{"formula": "C14H15BrINO2", "sg": "P-1", "xc": "r2SCAN+rVV10", "average atomic basin volume of carbon from Bader analysis [Å³]": 9.1, "average atomic basin volume of hydrogen from Bader analysis [Å³]": 6.1, "average atomic basin volume of oxygen from Bader analysis [Å³]": 15.5, "average atomic basin volume of nitrogen from Bader analysis [Å³]": 13.5, "average atomic basin volume of iodine from Bader analysis [Å³]": 38.9, "average atomic basin volume of bromine from Bader analysis [Å³]": 37.1}
{"formula": "Nb-V-Mo compound Nb4V3Mo4", "sg": "C2/m", "xc": "r²SCAN", "average atomic basin volume of niobium from Bader analysis [Å³]": 16.0, "average atomic basin volume of vanadium from Bader analysis [Å³]": 12.1, "average atomic basin volume of molybdenum from Bader analysis [Å³]": 18.4}
{"formula": "Cr-Co-Rh compound Cr2CoRh", "sg": "Pmmm", "xc": "r²SCAN", "average atomic basin volume of chromium from Bader analysis [Å³]": 10.8, "average atomic basin volume of cobalt from Bader analysis [Å³]": 13.1, "average atomic basin volume of rhodium from Bader analysis [Å³]": 17.1}
{"formula": "Ba-Pt-Zn compound Ba2PtZn6", "sg": "P-3m1", "xc": "r²SCAN", "average atomic basin volume of barium from Bader analysis [Å³]": 26.9, "average atomic basin volume of platinum from Bader analysis [Å³]": 27.6, "average atomic basin volume of zinc from Bader analysis [Å³]": 20.4}
{"formula": "Mg-Ni-Ag compound Mg6Ni2Ag", "sg": "Immm", "xc": "r²SCAN", "average atomic basin volume of magnesium from Bader analysis [Å³]": 8.0, "average atomic basin volume of nickel from Bader analysis [Å³]": 35.2, "average atomic basin volume of silver from Bader analysis [Å³]": 43.2}
{"formula": "TlAsOF4", "sg": "P21/c", "xc": "r²SCAN", "average atomic basin volume of thallium from Bader analysis [Å³]": 29.5, "average atomic basin volume of arsenic from Bader analysis [Å³]": 5.4, "average atomic basin volume of oxygen from Bader analysis [Å³]": 14.2, "average atomic basin volume of fluorine from Bader analysis [Å³]": 14.9}
{"formula": "Mg-Zn-In compound Mg5ZnIn", "sg": "P4/mmm", "xc": "r²SCAN", "average atomic basin volume of magnesium from Bader analysis [Å³]": 11.7, "average atomic basin volume of zinc from Bader analysis [Å³]": 45.6, "average atomic basin volume of indium from Bader analysis [Å³]": 50.9}
{"formula": "NaLi3Ce2Se6 (sodium lithium cerium selenide)", "sg": "C2/m", "xc": "r²SCAN", "average atomic basin volume of sodium from Bader analysis [Å³]": 9.2, "average atomic basin volume of lithium from Bader analysis [Å³]": 4.2, "average atomic basin volume of cerium from Bader analysis [Å³]": 19.5, "average atomic basin volume of selenium from Bader analysis [Å³]": 37.6}
{"formula": "Sr-Pd compound Sr3Pd", "sg": "Cmcm", "xc": "r2SCAN+rVV10", "average atomic basin volume of strontium from Bader analysis [Å³]": 34.3, "average atomic basin volume of palladium from Bader analysis [Å³]": 52.0}
{"formula": "NbVO4 (niobium vanadium oxide)", "sg": "C2", "xc": "r2SCAN+U", "average atomic basin volume of niobium from Bader analysis [Å³]": 9.1, "average atomic basin volume of vanadium from Bader analysis [Å³]": 8.2, "average atomic basin volume of oxygen from Bader analysis [Å³]": 14.0}
{"formula": "BaZn2P2 (barium zinc phosphide)", "sg": "P-3m1", "xc": "r²SCAN", "average atomic basin volume of barium from Bader analysis [Å³]": 26.1, "average atomic basin volume of zinc from Bader analysis [Å³]": 14.8, "average atomic basin volume of phosphorus from Bader analysis [Å³]": 27.3}
{"formula": "Ba2Pd5Au12", "sg": "R-3m", "xc": "r²SCAN", "average atomic basin volume of barium from Bader analysis [Å³]": 23.8, "average atomic basin volume of palladium from Bader analysis [Å³]": 16.6, "average atomic basin volume of gold from Bader analysis [Å³]": 20.0}
{"formula": "ScRuSb (scandium ruthenium antimonide)", "sg": "Pnma", "xc": "r²SCAN", "average atomic basin volume of scandium from Bader analysis [Å³]": 11.6, "average atomic basin volume of ruthenium from Bader analysis [Å³]": 21.5, "average atomic basin volume of antimony from Bader analysis [Å³]": 24.4}
{"formula": "CaPtP (calcium platinum phosphide)", "sg": "P213", "xc": "r²SCAN", "average atomic basin volume of calcium from Bader analysis [Å³]": 13.8, "average atomic basin volume of platinum from Bader analysis [Å³]": 26.9, "average atomic basin volume of phosphorus from Bader analysis [Å³]": 19.7}
{"formula": "Mg-Zr compound Mg15Zr", "sg": "P-6m2", "xc": "r²SCAN", "average atomic basin volume of magnesium from Bader analysis [Å³]": 18.4, "average atomic basin volume of zirconium from Bader analysis [Å³]": 84.9}
{"formula": "Sr-In-Bi compound Sr2InBi4", "sg": "P-4m2", "xc": "r2SCAN+rVV10", "average atomic basin volume of strontium from Bader analysis [Å³]": 21.2, "average atomic basin volume of indium from Bader analysis [Å³]": 28.7, "average atomic basin volume of bismuth from Bader analysis [Å³]": 43.0}